When a neutral Sb-on-Ca antisite in CaScSb [I4/mmm] (30-atom cell, from the pure elements) is calculated with vdW-DF3-opt2 (remark: doubtful: it includes the strain energy of another functional's geometry), the defect formation enthalpy ΔH_f is 1.20 eV.
We ran AM05 on Ti_i^{0} in AsHfPTi [No. 186] (relative to the pure elements, supercell of 32 atoms) (remark: doubtful: it includes the strain energy of another functional's geometry) and found that its defect formation enthalpy ΔH_f is 1.46 eV.
We ran MS0 on Fe_Sb^{0} (next to 2 Co and 1 Fe) in CoFeSb4 [No. 10] (relative to the pure elements, supercell of 24 atoms) (remark: doubtful: it includes the strain energy of another functional's geometry) and found that its defect formation enthalpy ΔH_f is 2.62 eV.
We ran DFT (r2SCAN) on Cd_Zn^{0} (site 3 of 6) in CdSe7Zn6 [No. 160] (relative to the pure elements, supercell of 42 atoms) and found that its defect formation enthalpy ΔH_f is 0.24 eV.